r2SCAN+rVV10 gives Na2SnSe2 [P-3m1] an energy of formation of -0.86 eV per atom.
DFT-r2SCAN predicts that rhombohedral calcium metagermanate (CaGeO<sub>3</sub>) [R-3] has an energy of formation of -2.45 eV per atom. Measurements on CaGeO3 (triclinic, P-1) find a formation enthalpy of -1285.3 kJ/mol (298 K).
DFT-r2SCAN predicts that PrAg4Zn [R3m] has an energy of formation of -0.23 eV per atom.
DFT-r2SCAN predicts that ZnFe2Se4 [I-4] has an energy of formation of -0.47 eV per atom.
DFT-r2SCAN predicts that tetragonal ytterbium nickel phosphide YbNi<sub>4</sub>P<sub>2</sub> [P4<sub>2</sub>/mnm] has an energy of formation of -0.82 eV per atom.
DFT-r2SCAN predicts that orthorhombic lunar caustic (AgNO<sub>3</sub>) [Pnma] has an energy of formation of -0.28 eV per atom. Experiment gives AgNO3 (Pbca) a formation enthalpy of -124.39 kJ/mol (298.15 K).
DFT-r2SCAN predicts that rhombohedral iron tin sulfide Fe<sub>5</sub>SnS<sub>8</sub> [R-3m] has an energy of formation of -0.53 eV per atom.
DFT-r2SCAN predicts that orthorhombic magnesium beryllium selenide Mg<sub>2</sub>BeSe<sub>3</sub> [Imm2] has an energy of formation of -1.24 eV per atom.
DFT-PBE gives tetragonal As<sub>4</sub>CdSi<sub>2</sub>Zn [I-42m] an energy of formation of -0.09 eV per atom.
DFT-r2SCAN predicts that cubic cobalt sulfide Co<sub>5</sub>S<sub>8</sub> [F-43m] has an energy of formation of -0.45 eV per atom.
DFT-r2SCAN predicts that orthorhombic scandium nickel boride ScNiB<sub>2</sub> [Pnma] (treated as non-magnetic) has an energy of formation of -0.66 eV per atom.
DFT-r2SCAN predicts that tetragonal CdMgS<sub>4</sub>Si [I-4] has an energy of formation of -1.04 eV per atom.
DFT-PBE gives tetragonal barium copper telluride BaCuTe<sub>2</sub> [P4/nmm] an energy of formation of -0.86 eV per atom.
DFT-r2SCAN gives ZrCuGe2 [P4/nmm] an energy of formation of -0.51 eV per atom.
DFT-r2SCAN predicts that orthorhombic lithium zinc thallium antimonide LiZnTlSb<sub>2</sub> [Fmm2] has an energy of formation of -0.13 eV per atom.
DFT-r2SCAN gives monoclinic niobium boride NbB<sub>3</sub> [C2/m] an energy of formation of -0.51 eV per atom.
r2SCAN+rVV10 gives cubic thallium chromium sulfide Tl<sub>3</sub>CrS<sub>4</sub> [I-43m] an energy of formation of -0.53 eV per atom.
r2SCAN+rVV10 gives monoclinic Na<sub>4</sub>CuAuBi<sub>2</sub> intermetallic [C2/m] an energy of formation of -0.34 eV per atom.
DFT-r2SCAN predicts that monoclinic anhydrous magnesium sulfate (MgSO<sub>4</sub>) [P2<sub>1</sub>/c] has an energy of formation of -2.10 eV per atom. Measurements on MgSO4 (orthorhombic) find a formation enthalpy of -1278.2 kJ/mol (298 K).
DFT-r2SCAN gives O3-NaCrO2 [R-3m] an energy of formation of -2.29 eV per atom. Experiment gives it a formation enthalpy of -876.5 kJ/mol, or -2.271 eV/atom (hexagonal, 298 K).
DFT-r2SCAN gives tetragonal Li<sub>4</sub>NdPt<sub>4</sub> intermetallic [I4/m] an energy of formation of -0.57 eV per atom.
DFT-r2SCAN gives cubic FeBe<sub>5</sub> intermetallic [F-43m] an energy of formation of -0.03 eV per atom.
r2SCAN+U gives orthorhombic FeLiO<sub>5</sub>S [Pnma] an energy of formation of -1.79 eV per atom.
r2SCAN+U predicts that tetragonal Ge<sub>2</sub>MoO<sub>6</sub> [P4<sub>2</sub>/mnm] has an energy of formation of -1.93 eV per atom.